adsorbed Mo monomer on a pseudomorphic Ag double layer on Ru(0001) by r2SCAN+rVV10 (remark: not checked against measurements; a lower site may have been missed; the adatom is metastable, as it's lower once it enters or rearranges the surface; the added element's arrangement is assumed) -> hopping barrier along the easiest diffusion direction 0.015 eV
a single Co adatom on Co(0001) under 1.5% of biaxial tension by r2SCAN+rVV10 (remark: not checked against measurements) -> hopping barrier along the easiest diffusion direction 0.068 eV
isolated Au adatom on H-passivated Si(111) with one H per top-layer Si atom by GGA-PBEsol (remark: the same calculation in r2SCAN+rVV10 missed its lab check on barriers; it has partly or wholly broken a bond of the surface) -> hopping barrier along the easiest diffusion direction 0.336 eV
single Cu adatom on Cu(111) with a 3:1 Cu:Ru mixed surface layer by r2SCAN+rVV10 (remark: not checked against measurements; the slab's magnetism may be an artefact; the added element's arrangement is assumed) -> hopping barrier along the easiest diffusion direction 0.083 eV